{"formula": "amorphous Ga-Zn oxide (Ga:Zn = 5:1)", "case": "O atom (bonded to 3 Ga; 3.77 Å from the defect) at an O vacancy holding two H (charge 0; as two H on metals; the missing O was bonded to 2 Ga and 2 Zn; nearest metals Zn at 1.8 Å, Ga at 2.0 Å, Ga at 2.1 Å, Zn at 2.3 Å and Ga at 3.3 Å)", "xc": "r2SCAN meta-GGA", "remark": "not checked against measurements; a learned potential made the glass; with the core hole its sign may differ", "ΔEB(O 1s, initial state) with respect to the pristine-film O average [eV]": 0.33, "initial-state O 1s core-level binding energy shift relative to the same atom in the defect-free structure [eV]": 0.00}
{"formula": "gaseous HfCpBr3", "case": "name: tribromo(cyclopentadienyl)hafnium", "xc": "ωB97X-D3(BJ)", "length of the shortest bond between central Hf and ligand C [Å]": 2.467, "maximum Hf–C distance (central atom to ligand) [Å]": 2.478, "Hf–Br distance (center to ligand) [Å]": 2.493, "angle Br-Hf-Br [deg]": 105, "lowest value of ∠Br–Hf–Cp [deg]": 113, "largest Br–Hf–Cp(centroid) angle [deg]": 114}
{"formula": "a 5-atom Mo cluster on Ti(0001)", "case": "unreacted with the surface", "xc": "r2SCAN+rVV10", "remark": "this method missed its lab check; the slab's magnetism may be an artefact", "energy of the heaped or upright form less the flat-lying form [eV]": 0.76}
{"formula": "tetragonal (P42/nmc) Hf0.5Zr0.5O2 with Al on 6.25% of the cation sites and W on 3.12% of the cation sites", "case": "stress-free, one quasi-random Zr15Hf14Al2WO64 cell", "xc": "DFT (PBEsol)", "remark": "not checked against measurements; the tetragonal cell is distorted, and is tetragonal only on average; the cell is held, and may deform if free", "tr(ε∞)/3": 5.28}
{"formula": "a-InGaZnO₄ cooled at a rate of 270 × 10¹² K/s", "case": "O atom (bonded to 2 In and 1 Zn at 1.90 to 2.10 Å), melt-quench model no. 5, without defects", "xc": "r2SCAN meta-GGA", "remark": "such values missed their lab check; a learned potential made the glass; the sign means little, as η is near 1", "nuclear quadrupole coupling constant C_Q of ¹⁷O [MHz]": 5.69, "quadrupole asymmetry parameter η": 0.95}
{"formula": "β-Ga₂O₃ film (C2/m phase, (2̄01) orientation, free-standing, 10 cation layers)", "case": "indexed with a = 12.2 Å, b = 3.0 Å, c = 5.8 Å, no adsorbates", "xc": "PBEsol on r2SCAN+rVV10 geometries", "remark": "not checked against measurements", "γ_surf (mean of both faces) [J m⁻²]": 0.92, "energy relative to the bulk β (C2/m) phase [meV per cation]": 128.3, "absolute value of the vacuum-level discontinuity across the film [eV]": 0.00}
{"formula": "first intermediate in the aqueous cleavage of the Si-N bond of Si(CH3)(NH2)2-NHSiH3 (a cluster model of SiCN) by HF with H3O⁺", "case": "3 further explicit waters, etchant at 1 mol/L, its parts already together, associative path; at this point: adduct", "xc": "ωB97M-V/SMD//B3LYP-D4", "WBI of the Si–N bond to the leaving group": 0.84, "q_IAO(central Si) [e]": 1.72, "IAO partial charge of the leaving nitrogen atom [e]": -1.16, "Wiberg index of the Si–F bond just formed": 0.45}
{"formula": "amorphous In-Ga-Zn-O (In:Ga:Zn = 3:1:2)", "case": "Zn atom (bonded to 4 O at 1.89 to 2.17 Å), melt-quench model no. 7, without defects", "xc": "r2SCAN with semicore states", "remark": "such values missed their lab check; a learned potential made the glass", "⁶⁷Zn NQCC (C_Q) [MHz]": -25.9}